Calculated properties

formula  symmetry  system  theory  result
GeSn7  P-43m  -1.6% uniaxial strain along [110]  GFN1-xTB (tight binding)  energy relative to the unstrained cell 1.505 meV/atom; uniaxial stress, positive in tension -0.851 GPa
ZrGeO4  I-4m2  +3% biaxial strain in the (110) plane, other dimensions held  DFT (PBEsol)  energy relative to the unstrained cell 25.51 meV/atom; mean in-plane stress, positive in tension 10.61 GPa
SnSSe  -  two-dimensional crystal, +0.75% uniaxial strain in its plane, at right angles to a shortest lattice vector  DFT (PBE)  energy relative to the unstrained cell 0.345 meV/atom; uniaxial stress, positive in tension 0.445 N/m
AlGaO$_{3}$  R3c  -1% biaxial strain in the (11-20) plane  PBE+D3  energy relative to the unstrained cell 2.472 meV/atom; mean in-plane stress, positive in tension -4.278 GPa
beta-CuAlO$_{2}$  -  +3% biaxial strain in the (010) plane  DFT (PBEsol)  energy relative to the unstrained cell 9.434 meV/atom; mean in-plane stress, positive in tension 4.881 GPa
Pb$_{4}$SSe$_{2}$Te  Cm  +1.5% biaxial strain in the (100) plane  MACE-MPA-0 (machine-learned potential)  energy relative to the unstrained cell 2.324 meV/atom; mean in-plane stress, positive in tension 0.781 GPa
RhCo$_{3}$  Cmmm  +4.5% shear strain between [001] and [010]  MACE-MPA-0 (machine-learned potential)  energy relative to the unstrained cell 10.55 meV/atom; shear stress 6.244 GPa
SiGe$_{3}$  P$\bar{4}$m2  +2.4% biaxial strain in the (001) plane  DFT (PBEsol)  energy relative to the unstrained cell 10.52 meV/atom; mean in-plane stress, positive in tension 3.046 GPa
MoSSe  P$\bar{6}$m2  +1.8% shear strain between [1-100] and [11-20]  GFN1-xTB (tight binding)  energy relative to the unstrained cell 0.978 meV/atom; shear stress 0.918 GPa
cubic ZrN  -  +3% uniaxial strain along [111], other dimensions held  PET-OMat-S (machine-learned potential)  energy relative to the unstrained cell 12.26 meV/atom; uniaxial stress, positive in tension 10.67 GPa
SnSi$_{11}$  P3m1  -0.75% biaxial strain in the (0001) plane  PET-OMat-S (machine-learned potential)  energy relative to the unstrained cell 1.342 meV/atom; mean in-plane stress, positive in tension -1.369 GPa
ZrPtS$_{4}$  P2/m  -4.5% biaxial strain in the (100) plane  PBE+D3(BJ)  energy relative to the unstrained cell 38.85 meV/atom; mean in-plane stress, positive in tension -7.387 GPa
BaO6BrCl  Cc  +1.6% biaxial strain in the (010) plane  MACE-MPA-0+D3(BJ) (machine-learned potential)  energy relative to the unstrained cell 1.449 meV/atom; mean in-plane stress, positive in tension 0.805 GPa
α-Si3N4  P31c  +2.4% uniaxial strain along [0001]  PET-OMat-S+D3(BJ) (machine-learned potential)  energy relative to the unstrained cell 7.080 meV/atom; uniaxial stress, positive in tension 9.050 GPa
cubic diamond (C)  -  +1.5% biaxial strain in the (001) plane  AIREBO (force field)  energy relative to the unstrained cell 9.103 meV/atom; mean in-plane stress, positive in tension 16.64 GPa
HfZr$_{2}$S$_{6}$  P$\bar{3}$m1  -4.5% biaxial strain in the (0001) plane  revTPSS  energy relative to the unstrained cell 37.23 meV/atom; mean in-plane stress, positive in tension -2.773 GPa